Computed values

With r2SCAN, we obtain for the (010) surface of Ba5In2O2 (C2/m) a r2SCAN-calculated energy of nondissociative adsorption of NH3 of -0.65 eV.
With r2SCAN, we obtain for the (103) face of orthorhombic ZrMoMn intermetallic (Imma, No. 74) a r2SCAN-calculated energy of nondissociative adsorption of NH3 of -1.17 eV.
Calculations on the (001) face of monoclinic Hf2Bi intermetallic (C2/m, No. 12) with r2SCAN yield a r2SCAN-calculated energy of nondissociative adsorption of NH3 of -1.11 eV.
With r2SCAN, we obtain for the (010) surface of Y5Sb4Se (Immm) a r2SCAN-calculated energy of nondissociative adsorption of NH3 of -1.07 eV.
Calculations on the (11-20) face of trigonal Li5MgPb3 intermetallic (P3m1, No. 156) with r2SCAN yield a r2SCAN-calculated energy of nondissociative adsorption of NH3 of -0.96 eV.
Calculations on the (100) face of ullmannite-type NiSbSe with r2SCAN yield a r2SCAN-calculated energy of nondissociative adsorption of NH3 of -0.57 eV.
Calculations on the (201) face of orthorhombic scandium sulfide Sc4S3 (Cmmm, No. 65) with r2SCAN yield a r2SCAN-calculated energy of nondissociative adsorption of NH3 of -0.90 eV.
With r2SCAN, we obtain for the (0001) face of trigonal titanium nitride Ti3N2 (P-3m1, No. 164) a r2SCAN-calculated energy of nondissociative adsorption of NH3 of -0.86 eV.
With r2SCAN, we obtain for the (10-10) face of hexagonal titanium phosphide TiP (P63/mmc, No. 194) a r2SCAN-calculated energy of nondissociative adsorption of NH3 of -1.09 eV.
Calculations on the (10-12) face of trigonal zirconium titanium nitride Zr2TiN3 (P-3m1, No. 164) with r2SCAN yield a r2SCAN-calculated energy of nondissociative adsorption of NH3 of -0.82 eV.
Calculations on the (010) surface of Sc3Sb2Se (Immm) with r2SCAN yield a r2SCAN-calculated energy of nondissociative adsorption of NH3 of -1.08 eV.
Calculations on the (110) face of inverse Heusler Fe2CoSi (F-43m, No. 216) with r2SCAN yield a r2SCAN-calculated energy of nondissociative adsorption of NH3 of -0.86 eV.
Calculations on the (210) face of orthorhombic scandium germanide Sc2Ge (Pnma, No. 62) with r2SCAN yield a r2SCAN-calculated energy of nondissociative adsorption of NH3 of -1.15 eV.
With r2SCAN, we obtain for the (103) face of tetragonal zirconium nickel silicide ZrNi2Si2 (I4/mmm, No. 139) a r2SCAN-calculated energy of nondissociative adsorption of NH3 of -1.12 eV.
With r2SCAN, we obtain for the (100) face of tetragonal NdMn4Al8 intermetallic (I4/mmm, No. 139) a r2SCAN-calculated energy of nondissociative adsorption of NH3 of -0.95 eV.
With r2SCAN, we obtain for the (10-110) face of rhombohedral dysprosium sulfide Dy5S4 (R-3m, No. 166) a r2SCAN-calculated energy of nondissociative adsorption of NH3 of -0.94 eV.